Formula & Space group & Case & Theory & Isotropic ¹³C hyperfine coupling a [MHz] & Axial ¹³C hyperfine coupling b (A∥ = a + 2b) [MHz] & Net spin on the atom (in its Voronoi cell) [electrons] \\
\hline
C & Fd-3m & N on C's site next to N on C's site, charge +1, spin 1/2, about D3d symmetry, nucleus: C with 4 C at 1.53 to 1.55 Å, 2.51 Å from the atom with the most spin, mean of 12 alike & PBEsol on HSE06 geometries & 4.44 & 0.84 & 0.004 \\